Simulation summary

According to r2SCAN+rVV10, tetragonal BaIn2Te4 (barium indium telluride) [I422] has a hole effective mass in the ab plane of 1.4 m0 and a c-axis hole effective mass of 0.28 m0. At the r2SCAN+U level, Ba7CoV6O21Cl4 [Cmcm] shows a c-axis hole effective mass of 6.8 m0. According to r2SCAN+rVV10, tetragonal germanium(II) selenide [I4/m] has a hole effective mass in the ab plane of 0.68 m0 and a c-axis hole effective mass of 3.2 m0. At the DFT-r2SCAN level, monoclinic Rb2SrAs2O7 [C2/c] shows a hole effective mass m_h* at 6° from [100] of 3.3 m0, a hole effective mass along b of 3.7 m0 and a hole effective mass at 6° from the c* axis of 14 m0. According to r2SCAN+rVV10, triclinic C12H20N2O2 [P-1] has a hole effective mass m_h* at 9° from [100] of 1.7 m0 and an effective hole mass at 12 degrees from the direction perpendicular to the a–c plane of 4.5 m0. At the DFT-r2SCAN level, monoclinic Sr2P2S6 [P21/c] shows a hole effective mass m_h* at 8° from [100] of 1.4 m0, a hole effective mass at 8° from the c* axis of 3.0 m0 and a hole effective mass along b of 4.0 m0. According to DFT-r2SCAN, trigonal Ra3CaAm2O9 (radium calcium americium oxide) [P-3m1] has a hole effective mass in the ab plane of 3.3 m0 and a c-axis hole effective mass of 31 m0. At the r2SCAN+rVV10 level, monoclinic Rb2NaUTe4 (rubidium sodium uranium telluride) [P2/m] shows a hole effective mass perpendicular to the ab plane of 1.4 m0, a hole effective mass along b of 2.5 m0 and a hole effective mass along [100] of 4.2 m0. At the DFT-r2SCAN level, KSnIO6 [P312] shows a hole effective mass in the ab plane of 13 m0 and a c-axis hole effective mass of 29 m0. According to DFT-r2SCAN, monoclinic CuSnF6 (copper tin fluoride) [C2/c] has a hole mass along an axis tilted 2° from [10−1] of 4.7 m0, a hole effective mass along b of 15 m0 and a hole effective mass at 25° from the normal to the bc plane of 19 m0. According to DFT-r2SCAN, LaAgO3 [Pbcm] has a c-axis hole effective mass of 1.6 m0, a hole effective mass along b of 1.8 m0 and a hole effective mass along [100] of 8.3 m0. At the r2SCAN+U level, NaMoO(PO4) [C2/c] shows a c-axis hole effective mass of 0.14 m0. According to r2SCAN+rVV10, monoclinic Cs3AcU2Se6 (cesium actinium uranium selenide) [C2/m] has a hole effective mass along b of 5.1 m0 and a hole effective mass along [100] of 5.3 m0. At the r2SCAN+rVV10 level, monoclinic C10H22N4S2 [P21/c] shows a hole effective mass along b of 4.1 m0. At the DFT-r2SCAN level, monoclinic Ac2CdZrO6 (actinium cadmium zirconium oxide) [P21/c] shows a hole effective mass m_h* at 2° from [100] of 1.1 m0, a hole effective mass along b of 1.2 m0 and a hole effective mass at 2° from the c* axis of 3.2 m0. At the DFT-r2SCAN level, rhombohedral Nd6PuO12 (neodymium plutonium oxide) [R-3] shows a hole effective mass in the ab plane of 37 m0 and a c-axis hole effective mass of 15 m0. According to DFT-r2SCAN, RbK2Mg3H9 [R-3m] has a hole effective mass in the ab plane of 1.2 m0 and a c-axis hole effective mass of 0.85 m0. According to r2SCAN+rVV10, monoclinic CsLiPuBr5 (cesium lithium plutonium bromide) [C2/c] has a c-axis hole effective mass of 15 m0. According to DFT-r2SCAN, orthorhombic magnesium zirconium trioxide [Pnma] has a hole effective mass along [100] of 0.84 m0, a hole effective mass along b of 1.1 m0 and a c-axis hole effective mass of 2.4 m0. According to DFT-r2SCAN, trigonal BiTiTaO6 (bismuth titanium tantalum oxide) [P-31c] has a hole effective mass in the ab plane of 0.56 m0 and a c-axis hole effective mass of 0.60 m0. According to r2SCAN+U+rVV10, TiH2I3 [P63/mmc] has a hole effective mass in the ab plane of 6.1 m0 and a c-axis hole effective mass of 1.5 m0. According to r2SCAN+U+rVV10, tetragonal Cs3NiCl7 (cesium nickel chloride) [P4/mbm] has a hole effective mass in the ab plane of 4.0 m0 and a c-axis hole effective mass of 3.5 m0. At the r2SCAN+U level, tetragonal CuCo2F6 (copper cobalt fluoride) [P42/mnm] shows a hole effective mass in the ab plane of 16 m0. According to r2SCAN+U, KFePdF6 [P312] has a hole effective mass in the ab plane of 12 m0.